First-principles data

With r2SCAN, we obtain for As1 Li1 N2 [I-42d] a directional harmonic mean hole mass ⟨1/mh*⟩⁻¹ of 1.548 m₀. Calculations on dimanganese nitride [P63/mmc] (+2.4% biaxial strain in the (0001) plane) with HSE06 yield a softest optical mode frequency at q = 0 (negative if unstable) of 165.3 cm-1.